CSn2Pb (Pmn21) was studied in rSCAN (remark: doubtful: it includes the strain energy of another functional's geometry), where its mixing energy relative to CPb3 and CSn3 in the Pmmn structure equals -17.84 meV/atom.

C2Sn5Pb (Pmm2) was studied in DFT (PBEsol) (remark: doubtful: the cell and its end members may not have kept one structure), where its mixing energy relative to CPb3 and CSn3 in the Pmmn structure equals 28.84 meV/atom.